Simulation summary

At the r²SCAN-D4//ωB97X-D3(BJ) level, the gas-phase dissociation SbH2(OSiMe3) → SbH2 + OSiMe3 (remark: not checked against measurements) shows a BDE at 0 K of 3.20 eV.